Calculated properties

[diffusion Monte Carlo on cohesion (with LDA's fixed nodes, against r²SCAN)] corundum (Al2O3): cohesive energy correction ΔE_coh from diffusion quantum Monte Carlo = 0.03 eV atom⁻¹
[diffusion Monte Carlo on cohesion (with LDA's fixed nodes, against r²SCAN)] Ba2(BO3)Br in P-3m1, trigonal: cohesive energy correction ΔE_coh from diffusion quantum Monte Carlo = -0.03 eV atom⁻¹
[diffusion Monte Carlo on cohesion (with LDA's fixed nodes, against r²SCAN)] SrTe3O8 in P42/m, tetragonal: cohesive energy correction ΔE_coh from diffusion quantum Monte Carlo = -0.25 eV atom⁻¹
[diffusion Monte Carlo on cohesion (with LDA's fixed nodes, against r²SCAN)] CaAlSiN3 in Cc: cohesive energy correction ΔE_coh from diffusion quantum Monte Carlo = -0.03 eV atom⁻¹
[diffusion Monte Carlo on cohesion (with LDA's fixed nodes, against r²SCAN+rVV10)] Ba2NF in R-3m: cohesive energy correction ΔE_coh from diffusion quantum Monte Carlo = -0.25 eV atom⁻¹
[diffusion Monte Carlo on cohesion (with LDA's fixed nodes, against r²SCAN+rVV10)] ScI3 in R-3, rhombohedral: cohesive energy correction ΔE_coh from diffusion quantum Monte Carlo = -0.18 eV atom⁻¹
[diffusion Monte Carlo on cohesion (with LDA's fixed nodes, against r²SCAN+rVV10)] Ba2SiSe3S in P21: cohesive energy correction ΔE_coh from diffusion quantum Monte Carlo = -0.13 eV atom⁻¹
[diffusion Monte Carlo on cohesion (with LDA's fixed nodes, against r²SCAN)] Ca6ZrO8 in Fm-3m: cohesive energy correction ΔE_coh from diffusion quantum Monte Carlo = -0.19 eV atom⁻¹
[diffusion Monte Carlo on cohesion (with LDA's fixed nodes, against r²SCAN)] alpha-TeO2: cohesive energy correction ΔE_coh from diffusion quantum Monte Carlo = -0.20 eV atom⁻¹
[diffusion Monte Carlo on cohesion (with LDA's fixed nodes, against r²SCAN)] K3BAs2 in C2/c: cohesive energy correction ΔE_coh from diffusion quantum Monte Carlo = 0.01 eV atom⁻¹
[diffusion Monte Carlo on cohesion (with LDA's fixed nodes, against r²SCAN)] Na3Ca4(PO4)3(TeO3) in P63, hexagonal: cohesive energy correction ΔE_coh from diffusion quantum Monte Carlo = -0.07 eV atom⁻¹
[diffusion Monte Carlo on cohesion (with LDA's fixed nodes, against r²SCAN)] Sr3Al2O6 in I4/mmm, tetragonal: cohesive energy correction ΔE_coh from diffusion quantum Monte Carlo = -0.06 eV atom⁻¹
[diffusion Monte Carlo on cohesion (with LDA's fixed nodes, against r²SCAN)] SrSbF5 in Pbcm, orthorhombic: cohesive energy correction ΔE_coh from diffusion quantum Monte Carlo = -0.07 eV atom⁻¹
[diffusion Monte Carlo on cohesion (with LDA's fixed nodes, against r²SCAN)] rock-salt BaS: cohesive energy correction ΔE_coh from diffusion quantum Monte Carlo = -0.03 eV atom⁻¹
[diffusion Monte Carlo on cohesion (with LDA's fixed nodes, against r²SCAN)] Ca2Si5N8 in Cc, monoclinic: cohesive energy correction ΔE_coh from diffusion quantum Monte Carlo = 0.01 eV atom⁻¹
[diffusion Monte Carlo on cohesion (with LDA's fixed nodes, against r²SCAN+rVV10)] rock-salt SrO: cohesive energy correction ΔE_coh from diffusion quantum Monte Carlo = -0.21 eV atom⁻¹
[diffusion Monte Carlo on cohesion (with LDA's fixed nodes, against r²SCAN)] Sb2O3 in Pccn, orthorhombic: cohesive energy correction ΔE_coh from diffusion quantum Monte Carlo = 0.02 eV atom⁻¹
[diffusion Monte Carlo on cohesion (with LDA's fixed nodes, against r²SCAN)] CsTe2S4 in P21/c, monoclinic: cohesive energy correction ΔE_coh from diffusion quantum Monte Carlo = -0.03 eV atom⁻¹
[diffusion Monte Carlo on cohesion (with LDA's fixed nodes, against r²SCAN)] anti-Ruddlesden-Popper Sr4Sb2O: cohesive energy correction ΔE_coh from diffusion quantum Monte Carlo = -0.14 eV atom⁻¹
[diffusion Monte Carlo on cohesion (with LDA's fixed nodes, against r²SCAN)] SrY2Si3O10 in P-1, triclinic: cohesive energy correction ΔE_coh from diffusion quantum Monte Carlo = 0.05 eV atom⁻¹
[diffusion Monte Carlo on cohesion (with LDA's fixed nodes, against r²SCAN)] Na2B2Se7 in C2/c, monoclinic: cohesive energy correction ΔE_coh from diffusion quantum Monte Carlo = 0.01 eV atom⁻¹
[diffusion Monte Carlo on cohesion (with LDA's fixed nodes, against r²SCAN+rVV10)] SrCa2N2 in P-3m1: cohesive energy correction ΔE_coh from diffusion quantum Monte Carlo = -0.32 eV atom⁻¹
[diffusion Monte Carlo on cohesion (with LDA's fixed nodes, against r²SCAN+rVV10)] Mg3SbN in Pm-3m: cohesive energy correction ΔE_coh from diffusion quantum Monte Carlo = -0.28 eV atom⁻¹
[diffusion Monte Carlo on cohesion (with LDA's fixed nodes, against r²SCAN)] AlSI in Pca21: cohesive energy correction ΔE_coh from diffusion quantum Monte Carlo = 0.04 eV atom⁻¹
[diffusion Monte Carlo on cohesion (with LDA's fixed nodes, against r²SCAN)] ordered MgSe0.2S0.8 in I4/mmm, tetragonal: cohesive energy correction ΔE_coh from diffusion quantum Monte Carlo = -0.06 eV atom⁻¹
[diffusion Monte Carlo on cohesion (with LDA's fixed nodes, against r²SCAN)] Ca8As5Br in I-4, tetragonal: cohesive energy correction ΔE_coh from diffusion quantum Monte Carlo = -0.19 eV atom⁻¹
[diffusion Monte Carlo on cohesion (with LDA's fixed nodes, against r²SCAN)] LiSbTeO6 in R3, rhombohedral: cohesive energy correction ΔE_coh from diffusion quantum Monte Carlo = -0.13 eV atom⁻¹
[diffusion Monte Carlo on cohesion (with LDA's fixed nodes, against r²SCAN)] ordered MgSe0.8S0.2 in R-3m, rhombohedral: cohesive energy correction ΔE_coh from diffusion quantum Monte Carlo = -0.04 eV atom⁻¹
[diffusion Monte Carlo on cohesion (with LDA's fixed nodes, against r²SCAN)] Na2P2S6 in P21/m, monoclinic: cohesive energy correction ΔE_coh from diffusion quantum Monte Carlo = -0.04 eV atom⁻¹
[diffusion Monte Carlo on cohesion (with LDA's fixed nodes, against r²SCAN)] BaSrMgTeO6 in F-43m, cubic: cohesive energy correction ΔE_coh from diffusion quantum Monte Carlo = -0.22 eV atom⁻¹
[diffusion Monte Carlo on cohesion (with LDA's fixed nodes, against r²SCAN)] SrCa2(CO3)3 in P31c, trigonal: cohesive energy correction ΔE_coh from diffusion quantum Monte Carlo = -0.12 eV atom⁻¹
[diffusion Monte Carlo on cohesion (with LDA's fixed nodes, against r²SCAN)] Sr3Al3N5 in P-1, triclinic: cohesive energy correction ΔE_coh from diffusion quantum Monte Carlo = -0.06 eV atom⁻¹